Crystal & Functional & Segregation energy per defect [eV] & Boundary energy [J/m²] & Excess volume [Å] \\
\hline
a Σ9(114) grain boundary in Cu with S for its roomy atom & PET-MAD (a learned potential) & 0.221 & 0.816 & 0.752 \\